Calculated properties

Within r2SCAN+rVV10, Tl2AmP2S7 in C2/m is found to have an electrons per atom (filled shells, Tl 6s) of 1.9, a band centre from the valence band top (filled shells, Tl 6s) of -3.96 eV, an electrons per atom (filled shells, Tl 6p) of 0.8, an electrons per atom (filled shells, Am 6d) of 1.9, an electrons per atom (filled shells, Am 5f) of 6.3 and a band centre from the valence band top (filled shells, Am 5f) of -0.69 eV.

La4SiTe2S in P2/m was studied in r2SCAN+rVV10, where its electrons per atom (filled shells, La 5d) equals 2.1, its band centre from the Fermi level (filled shells, La 5d) equals -2.75 eV, its electrons per atom (filled shells, La 4f) equals 0.2, its band centre from the Fermi level (filled shells, La 4f) equals -2.10 eV, its electrons per atom (filled shells, Si 3p) equals 3.0 and its band centre from the Fermi level (filled shells, Si 3p) equals -1.47 eV.

KInS$_{2}$ in #15 was studied in r2SCAN+rVV10, where its electrons per atom (filled shells, K 3p) equals 6.0, its band centre from the valence band top (filled shells, K 3p) equals -12.69 eV, its electrons per atom (filled shells, In 5s) equals 0.9, its band centre from the valence band top (filled shells, In 5s) equals -5.76 eV, its electrons per atom (filled shells, In 5p) equals 1.6 and its electrons per atom (filled shells, S 3p) equals 4.9.

Within r2SCAN+rVV10, Pd(NO$_{3}$)$_{2}$·2H$_{2}$O in #14 is found to have an electrons per atom (filled shells, Pd 4d) of 8.6, a band centre from the valence band top (filled shells, Pd 4d) of -1.45 eV, an electrons per atom (filled shells, N 2p) of 1.8, a band centre from the valence band top (filled shells, N 2p) of -8.66 eV, an electrons per atom (filled shells, H 1s) of 0.4 and a band centre from the valence band top (filled shells, H 1s) of -8.27 eV.